{"formula": "Li₈Cu₃HgGe₄ (lithium copper mercury germanide)", "sg": "P4̄3m", "xc": "r²SCAN+rVV10", "least plasma energy over polarisations [eV]": 5.77, "ratio of the second-greatest to the greatest of the three principal plasma energies": 1, "share of sunlight that a flat surface absorbs [%]": 37, "transmittance of daylight through a film 10 nm thick [%]": 76, "plasmonic quality −ε1/ε2 at 633 nm": 0.88, "reflectance at 633 nm [%]": 46}
{"formula": "Zn3Ge2Te5", "sg": "Cm", "xc": "r²SCAN+rVV10", "formation energy [eV per atom]": -0.25}
{"formula": "YGe₃ (yttrium germanide)", "sg": "Cmcm", "case": "(041) slab", "xc": "DFT-LDA", "surface energy [J/m²]": 1.09}
{"formula": "SrB₂O₄", "sg": "C2", "xc": "DFT (r2SCAN)", "static dielectric constant": 6.4}
{"formula": "Cu₂GeSe₃", "sg": "Pnma", "measured": "Cu2GeSe3 (tetragonal): band gap = 0.79 eV (77 K, photoconductivity)", "xc": "hybrid DFT (HSE06)", "calculated band gap [eV]": 0.84}
{"formula": "NdNOF4", "sg": "P21/m", "xc": "r²SCANh", "formation energy [eV per atom]": -2.73}
{"formula": "Hf2Sn4Ta2O13", "sg": "C2221", "xc": "DFT (r2SCAN)", "density [g/cm³]": 7.64, "energy above competing phases [meV/atom]": 62, "cohesive energy [eV/atom]": 6.34}
{"formula": "Cs₂TiSnW₂O₈(AsO₄)₂", "sg": "Pm", "xc": "DFT (r2SCAN)", "density [g/cm³]": 4.56, "energy above competing phases [meV/atom]": 42, "cohesive energy [eV/atom]": 5.30}